Calculated properties

DFT-PBE run on MoAs2 [C2/m], (100) slab, slab thickness = 4.0 Å finished: density of states within about 0.2 eV of the Fermi level = 0.657 states/eV per atom
r²SCAN+rVV10 run on W finished: density of states within about 0.2 eV of the Fermi level = 0.389 states/eV per atom, mean Fermi velocity = 8.660 10⁵ m/s
DFT (LDA) run on Li, film, in (0001) orientation,, thickness of about 10 Å, with substitution of the outermost Li by Au finished: density of states within about 0.2 eV of the Fermi level = 0.336 states/eV per atom
PBE+D4 run on HgIn [R-3m], (11-20) slab, slab thickness = 11.1 Å finished: density of states within about 0.2 eV of the Fermi level = 0.497 states/eV per atom
DFT-r2SCAN run on TlBi2 [P6/mmm], (11-20) slab, slab thickness = 5.8 Å (remark: doubtful) finished: density of states within about 0.2 eV of the Fermi level = 0.374 states/eV per atom
DFT (LDA) run on NbPS [Immm], (001) slab, slab thickness = 5.9 Å finished: density of states within about 0.2 eV of the Fermi level = 0.498 states/eV per atom
DFT-r2SCAN run on MgYAg [P-62m], (10-10) slab, slab thickness = 19.6 Å finished: density of states within about 0.2 eV of the Fermi level = 0.880 states/eV per atom
DFT-PBE run on orthorhombic Ni3Sn2, (001) slab, slab thickness = 8.2 Å finished: density of states within about 0.2 eV of the Fermi level = 0.754 states/eV per atom
DFT-r2SCAN run on TiTaRe2 [Fm-3m], (110) surface, 6.7 Å film finished: density of states within about 0.2 eV of the Fermi level = 1.048 states/eV per atom
DFT-PBE run on ZrGa2-type TiAl2 finished: density of states within about 0.2 eV of the Fermi level = 0.444 states/eV per atom
PBE+SOC run on TaC, film, in (001) orientation,, thickness of about 11 Å, with substitution of the outermost Ta by Nb finished: density of states within about 0.2 eV of the Fermi level = 0.325 states/eV per atom
DFT-PBEsol run on TaGa3, film, in (100) orientation,, thickness of about 10 Å, with substitution of the outermost Ga by Pd finished: density of states within about 0.2 eV of the Fermi level = 0.729 states/eV per atom
DFT-PBEsol run on TiNbRuAl2 [I4mm], (110) slab, slab thickness = 4.3 Å finished: density of states within about 0.2 eV of the Fermi level = 0.599 states/eV per atom
DFT-PBEsol run on CaPd2Ge2 [I4/mmm], (100) slab, slab thickness = 4.3 Å finished: density of states within about 0.2 eV of the Fermi level = 0.717 states/eV per atom
LDA (VWN) run on 1T-PtSe2, nanosheet, 3-layer (remark: doubtful) finished: density of states within about 0.2 eV of the Fermi level = 0.190 states/eV per atom
PBE+D3(BJ) run on Janus PtSSe [P3m1], sheet, 4 layers (remark: doubtful) finished: density of states within about 0.2 eV of the Fermi level = 0.165 states/eV per atom